Calculated properties

Compound, Space group, Functional, Volume [Å^3/atom]
BaSrCd2, Fm-3m, PBE+D3, 36
YInAsBr3, Pmmm, MACE-MPA-0 (machine-learned potential), 31